Computed values

Li4HF3 (Pm-3m), +0.75% uniaxial strain along [111] by r²SCAN (remark: doubtful: the differences between the cells may be largely numerical noise or rounding) → hole mass (harmonic mean over directions) 2.101 m_e